When PdO2 (P6_3mc) is calculated with PET-OMat-S+D3(BJ) (machine-learned potential), the minimum optical phonon frequency ω_min at the Γ point (imaginary modes negative) is 35.49 cm^-1, the average lattice thermal conductivity at 300 K is 179.7 W/m·K, the lattice thermal conductivity perpendicular to the c axis at 300 K is 267.9 W/m·K, the κph ∥ c at 300 K is 3.335 W/m·K and the average κL at 300 K (isotopically pure) is 220.1 W/m·K.
We ran DFT (LDA) on PtAl3 (P6_3/mmc) and found that its density of electronic states g(E) within roughly 0.2 eV on either side of the Fermi level is 0.466 states/eV per atom.
When VCu3 (Fm-3m) is calculated with DFT-PBEsol, the density of electronic states g(E) within roughly 0.2 eV on either side of the Fermi level is 0.550 states/eV per atom, the mean Fermi velocity ⟨vF⟩ is 2.807 10⁵ m/s, the GH is 59.93 GPa, the modulus of elasticity (Hill average) is 162.1 GPa and the Poisson's ratio (Hill) is 0.352.
When Y3Zr2TiN6 (C2/m) is calculated with vdW-DF3-opt1, the cell volume per atom is 12.5 Å^3/atom.